DFT results

## the gas-phase reaction Cu(hfac)(vtms) + NH3 → Cu(NH2)(vtms) + Hhfac, hfac: hexafluoroacetylacetonato, vtms: vinyltrimethylsilane
ωB97M(2)//PBE0-D3(BJ) results
remark: not checked against measurements
heat of reaction at 298 K (ΔH, negative if exothermic): 147.7 kJ mol⁻¹

## CoAl (Pm-3m), free-standing 1.2 nm thick (110) film, 6 atomic layers, with 8.9 O atoms/nm² adsorbed in an ordered layer on the top face
DFT (PBEsol) results
z(O) − z(highest film atom): 0.86 Å
shortest O–Al adsorbate–substrate distance: 1.80 Å
shortest O–Co adsorbate–substrate distance: 1.88 Å

## clean amorphous InGaZnO₄ surface, C atom (bonded to 2 H and C, and to Ga of the surface) of intact adsorbed (3-dimethylaminopropyl)dimethylindium, adsorption density 0.86 nm⁻²
PBEsol ΔSCF on r2SCAN+rVV10 geometries results
remark: its lab check passed, but had no case like this; one small patch, and a learned potential made the glass; partly dissociated, with a bond stretched by over 18%; at best metastable, as a reacted form is lower
C 1s core-electron binding energy (CEBE) from the adsorbate-free substrate's vacuum level on a scale anchored to one measured line: 289.35 eV

## amorphous SiOC (9 at.% C, no H, modeled as Si₄₂C₁₀O₆₄), reaction Si-O + NH3 → Si-NH2 + H-O of one molecule with one Si-O bond, average of 3 typical bonds
PBE0-D3(BJ) on r2SCAN+rVV10 geometries results
remark: the same calculation in r2SCAN+rVV10 missed its lab check on reaction energies; the glass is a bond-switching model; at some sites the attacked bond doesn't fully break
reaction energy ΔE referenced to the isolated molecule and the bare glass, negative if favorable: 0.87 eV

## gas-phase DI channel e⁻ + ZrO(OH)₂ → 2e⁻ + Zr(OH)₂⁺ + O
r2SCAN-D4//ωB97X-D3(BJ) results
remark: not checked against measurements
thermochemical threshold E_th(0 K): 13.60 eV

## bond scission in SiBr₂I* yielding SiBrI* + Br* on Si-terminated HfSi(210) (axes chosen so that b < c < a)
rev-vdW-DF2 results
remark: this method missed its lab check
transition-state energy relative to the adsorbed reactant: 0.07 eV

## aluminum (Fm-3m), suspended (111)-oriented film, 0.69 nm in thickness,, 3 layers of atoms, upper face decorated with ordered nitrogen adatoms (7.3 nm⁻²), J ∥ [10-1], T = 300 K
RPBE on rescaled r2SCAN geometries results
remark: not checked against measurements
width-normalised ballistic conductance for a chemical potential shift of -0.2 eV: 7.84 G₀/nm
width-normalised ballistic conductance for a chemical potential shift of -0.1 eV: 7.84 G₀/nm
width-normalised ballistic conductance for a chemical potential shift of +0.1 eV: 7.45 G₀/nm
width-normalised ballistic conductance for a chemical potential shift of +0.2 eV: 7.89 G₀/nm

## silicon (Fd-3m), In substituting for Si at the (111) coherent twin boundary, charge 0, carrier retained (heavily doped case), bulk site taken as zero
r2SCAN (VASP) results
remark: not checked against measurements
site energy ΔE in a hexagonal (ABA) stacking environment, 1.2 Å from the central plane of the planar defect: -0.108 eV
site energy at 2.0 Å from the fault center (cubic stacking): -0.076 eV
site energy at 4.3 Å from the fault center (cubic stacking): -0.008 eV
site energy at 5.1 Å from the fault center (cubic stacking): -0.008 eV
site energy at 7.5 Å from the fault center (cubic stacking): 0.000 eV

## reaction Ru(C6H6)(tmm)(g) + H2(g) → Ru(s) + C6H6(g) + 2 C2H4(g), tmm: trimethylenemethane
RPBE//rev-vdW-DF2 results
remark: this method missed its lab check, putting depositions too far uphill
electronic contribution to the reaction energy: -1.54 eV
reaction free energy at 200 °C with each gas at 1 bar: -2.40 eV
reaction free energy at 300 °C with each gas at 1 bar: -2.59 eV
reaction free energy at 400 °C with each gas at 1 bar: -2.78 eV

## encounter complex of RhCl₃ and HI en route to the oxidative-addition product RhHCl₃I in the gas phase, multiplicity = 1
r2SCAN-D4//ωB97X-D3(BJ) results
remark: not checked against measurements; a ground state's spin is unsure
enthalpy minus the summed enthalpies of the isolated reactants, all at 298 K: -53.9 kJ mol⁻¹

## amorphous Ga-Zn oxide (Ga:Zn = 5:1), O vacancy (charge +1; the missing O was bonded to 3 Ga; nearest metals Ga at 1.8 Å, Ga at 1.9 Å, Ga at 2.5 Å, Zn at 3.1 Å and Ga at 3.4 Å)
LAK on r2SCAN geometries results
remark: not checked against measurements; a learned potential made the glass; this form is never the stable one in HSE06
standard deviation of the complete electron paramagnetic resonance line shape from hyperfine coupling to indium, gallium and hydrogen nuclei: 80.8 mT
standard deviation of the full EPR spectrum due to In, Ga and H hyperfine splittings excluding the largest-contributing nucleus: 20.8 mT
spin-density participation ratio normalised to a cell of about 170 atoms: 0.038

## clean NiAl(110), S atom (bonded to H and C, and to Ni of the surface) of intact adsorbed MeSH, adsorption density 1.08 nm⁻²
r2SCAN on r2SCAN+rVV10 geometries results
Bader atomic charge q(S) in the electronic ground state: 0.01 e
Bader charge on S in the core-hole state, including the charge of the hole: -0.14 e
Bader electron gain ΔN of the adsorbate in response to core ionization (overestimates the transferred charge): 0.63

## gaseous IrO2F, name: fluorodioxoiridium
ωB97X-D3(BJ) results
harmonic vibrational frequency of mode 1 of 6 (ascending order): 180 cm-1
harmonic vibrational frequency of mode 2 of 6 (ascending order): 189 cm-1
harmonic vibrational frequency of mode 3 of 6 (ascending order): 245 cm-1
harmonic vibrational frequency of mode 4 of 6 (ascending order): 660 cm-1
harmonic vibrational frequency of mode 5 of 6 (ascending order): 1010 cm-1
harmonic vibrational frequency of mode 6 of 6 (ascending order): 1019 cm-1

## an O vacancy near the interface of amorphous Al2O3 on amorphous In3GaZn2O8, 5.4 Å into the amorphous In3GaZn2O8 from interface 1, at a site bonded to 3 In + 1 Zn
HISS results
remark: one site in one model; a metastable level in HSE06; the glass itself may hold the carrier; not converged with the cell's size; a charge may be bound only by the small cell; the same calculation in HSE06 missed its lab check
(+1/0) charge transition level above the VBM of amorphous In₃GaZn₂O₈: 2.74 eV

## dissociation of adsorbed Cu(CF₃C(O)CC(CF₃)O) into adsorbed Cu and adsorbed CF₃C(O)CC(CF₃)O on Al-terminated θ-CuAl₂(001)
optB88-vdW//rev-vdW-DF2 results
remark: the same calculation in rev-vdW-DF2 missed its lab check
transition-state energy relative to the adsorbed reactant: 0.45 eV

## the gas-phase ligand exchange MoO2Br2 + SiH(CH3)3 → MoH(O)2Br + SiBr(CH3)3
ωB97X-D3(BJ) results
entropy change of the reaction at 298 K and 1 bar: 9.0 J/(mol K)
ZPE contribution to the enthalpy of reaction: -1.9 kJ mol⁻¹